Al on the Ni site at the (110) twin boundary in MnP-type NiSi (1.47 solute atoms/nm²) was studied in DFT (PBEsol) (remark: not checked against measurements), where its ΔE_seg, most stable site, referenced to the like site in bulk NiSi (negative for binding) equals -0.64 eV.